Simulation summary

Task: estimate the PBEsol result for B2GaS6Sr in R-3.
Answer: volume 21.0 A^3/atom

Q: What does PBEsol give for InMg5 in P4/mmm?
A: The volume is 22.6 A^3/atom.